With r2SCAN on HSE06 geometries, we obtain for Sn on In's site next to a vacancy of In in bixbyite In2O3 (space group Ia-3) (charge -1, spin 1/2, on the In site with 6 O at a mean 2.18 Å and the In site with 6 O at a mean 2.19 Å, about C1 symmetry, nucleus: In with 6 O at 2.11 to 2.24 Å, 2.23 Å from the atom with the most spin) (remark: this charge is never the stable one; the isotropic part lacks core polarization) an isotropic hyperfine coupling constant a<sub>iso</sub> for ¹¹⁵In of -150 MHz and an anisotropic ¹¹⁵In hyperfine interaction constant b (A∥ = a + 2b) of 0.99 MHz.